[B3LYP-D4/C-PCM with no outer waters] [Sn(NH3)(OH)(H2O)3]+ (solvent: water), roughly square pyramidal, singlet: Sn–N(ammine) bond distance = 2.374 Å, bond distance between tin and the hydroxyl oxygen = 2.081 Å, shortest Sn–O_w bond distance = 2.528 Å, largest Sn–O_w bond distance = 2.899 Å